Calculated properties

r2SCAN with HSE06 band edges predicts that Al on Si's site in NaCaSiO3(OH) (P21) (in the growth that favours it most) (remark: further charges may be stable) has a formation energy with Fermi level at valence band top (charge +1) of 2.09 eV, a formation energy with Fermi level at valence band top (charge 0) of 1.31 eV and a formation energy with Fermi level at valence band top (charge -1) of 3.26 eV.
r2SCAN with HSE06 band edges predicts that the point defect Al_{Si} in monoclinic CaAl2SiO6 (Cc, monoclinic) (in the growth environment that most promotes this defect) (remark: further charges may be stable) has a formation energy with Fermi level at valence band top (charge +1) of 1.28 eV, a formation energy with Fermi level at valence band top (charge 0) of 0.31 eV and a formation energy with Fermi level at valence band top (charge -1) of 2.00 eV.
r2SCAN+rVV10 with HSE06 band edges gives N on Se's site in MgCdSe2 (P-4m2) (in the growth that favours it most) a formation energy with Fermi level at valence band top (charge +3) of 3.28 eV, a formation energy with Fermi level at valence band top (charge +2) of 3.08 eV, a formation energy with Fermi level at valence band top (charge +1) of 3.13 eV, a formation energy with Fermi level at valence band top (charge 0) of 3.21 eV and a formation energy with Fermi level at valence band top (charge -1) of 3.76 eV.
r2SCAN with HSE06 band edges gives the point defect P_{Si} in orthorhombic Sr2Si (in the growth environment that most promotes this defect) (remark: further charges may be stable) a formation energy with Fermi level at valence band top (charge +1) of -0.48 eV and a formation energy with Fermi level at valence band top (charge 0) of 0.33 eV.